| formula | system | functional | remark | activation barrier relative to the adsorbed reactants [eV] | ETS (relative to separated reactants) [eV] |
|---|---|---|---|---|---|
| single-silanol-terminated (101) surface of α-cristobalite SiO₂ with a hydroxyl density of 4.9 nm⁻² | etch step (*O)2Si(OH)2 + H2O(g) + NH3(g) → (*O)Si(OH)3 + *OH + NH3(g) (H2O breaking the Si-O back bond, with NH3 as the proton's relay; once the site has reacted with 1 H2O), lateral cell size: 1.63 nm² | r2SCAN+rVV10 | this method missed its lab check on barriers; a higher saddle may lie on the way; the saddle covers only a later part of the step | 0.89 | -0.49 |